Computed values

Compound  Space group  System  Theory  Remark  Total magnetic moment per atom [μ_B/atom]
Co1 Cu2 Mo1  P4mm, #99  at the lattice parameters of TiCoCu2  PBEsol  -  0.04
Au1 Ir1  P-6m2, #187  -  PBE  -  0.00
Fe1 Sb1  P63/mmc, #194  -  PBEsol  not the ground state  0.56
MoRhCo2  P4/mmm  -  PBEsol  -  0.14
Cu1 Ni1  R-3m, #166  at the lattice parameters of PtCu  PBEsol  doubtful  0.15
L12 Ni3Ge  Pm-3m, #221  at the lattice parameters of Ni3Si  PBEsol  -  0.00
CrPb2  P6222  -  PBEsol  -  1.36
Al1 Co1 Ni1 Ta1  P4mm, #99  at the lattice parameters of TaRuNiAl  LDA  -  0.00
Ru2 Si1  P-62m, #189  at the lattice parameters of Pd2Si  SCAN  -  0.28
Ag1 Cu1 Rh1 Ru1  F-43m, #216  at the lattice parameters of RuRhAgAl  LDA  -  0.00
Ag1 Cu2 Ti1  I-4m2, #119  at the lattice parameters of TiAgAl2  PBEsol  -  0.16
Au3 Mo1  Fm-3m, #225  -  LDA  not the ground state  0.09
ordered MoGe0.5Si0.5  Fm-3m, #225  at the lattice parameters of Ru2GeSi  LDA  -  0.00
Bi1 Ni1 Sc1  F-43m, #216  at the lattice parameters of YNiBi  PBEsol  -  0.00
NiAl  P4/mmm  on the lattice of NiCu  PBEsol  -  0.00
Cd1 Fe2 V1  Fm-3m, #225  -  r²SCAN  doubtful  0.87